Computed values

Task: estimate the PBEsol result for BaLuPd2P2 (space group P-3m1).
Answer: lowest Γ-point phonon frequency excluding acoustic modes (imaginary reported as negative) 69.37 cm^-1, e-ph resistivity at 300 K (I ∥ ab) 14.76 μΩ-cm, phonon resistivity ρph parallel to c at T = 300 K 829.4 μΩ-cm, electron-phonon mass enhancement parameter λ 0.277 and electron mean free path at 300 K 11.85 nm

Task: estimate the PBEsol result for As4 Be1 Mg1 Sn2 (space group No. 82).
Answer: single-crystal elastic constant C13 44.92 GPa, single-crystal elastic constant C33 91.67 GPa, single-crystal elastic constant C44 38.19 GPa, Poisson's ratio νH in the Hill approximation 0.285, longitudinal sound velocity vl (polycrystalline) 4.497 km s⁻¹ and shear sound speed (polycrystalline) 2.466 km s⁻¹